Calculated properties

r²SCAN predicts that cesium magnesium bromide (Cs2MgBr4) [I4/mmm] has a r2SCAN-calculated ε_inf of 2.87.
r2SCAN+U+rVV10 gives NiS2O6F2 [P-3] a barrier height for layer gliding of 5.04 meV Å⁻² and an interlayer sliding barrier (at the harder gap if there are two) of 5.04 meV Å⁻².
r²SCAN gives bismuth cadmium titanium oxide (Bi2CdTiO6) [R3] a bulk modulus of 91 GPa.
r²SCAN gives BaPt5Si12 [C2/m] a net magnetization of 0.00 μ_B/atom.
r²SCAN gives Li5GaGe2O8 [P21] a ρ of 3.70 g cm⁻³, a decomposition energy ΔEd (compound minus competing phases) of 22 meV/atom and a cohesion energy of 4.71 eV atom⁻¹.
r²SCAN predicts that pyrochlore Gd2Mo2O7 has a ρ of 7.41 g cm⁻³, a decomposition energy ΔEd (compound minus competing phases) of 44 meV/atom, a cohesion energy of 6.41 eV atom⁻¹ and an electronic density of states at the Fermi level N(EF) of 0.22 per eV per atom.
r²SCAN predicts that the (011) surface of Li2Mo3S4 [P1] has a surface formation energy of 0.66 J m-2.
r²SCAN gives Sc4ZnS2 [Cmcm] a ρ of 3.75 g cm⁻³, a decomposition energy ΔEd (compound minus competing phases) of 9 meV/atom, a cohesion energy of 4.68 eV atom⁻¹ and an electronic density of states at the Fermi level N(EF) of 0.73 per eV per atom.
DD-RSH-CAM with spin-orbit coupling gives bismuth tungstate [C2/m] a calculated band gap Eg of 3.66 eV.
r²SCAN gives the Y-Pt compound YPt8 [I4/mmm] a ρ of 18.86 g cm⁻³, a cohesion energy of 5.95 eV atom⁻¹ and an electronic density of states at the Fermi level N(EF) of 1.07 per eV per atom.
the study of doping limits (r2SCAN+rVV10, against HSE06's band edges) gives Mg2Ga2Se2S3 [P-3m1] an n-type doping limit below the CBM of 0.218 eV and a p-type pinning energy relative to the VBM of 0.63 eV.
HSE06+D3 gives LiInTe2 [I-42d] a V/N of 30.8 A^3/atom.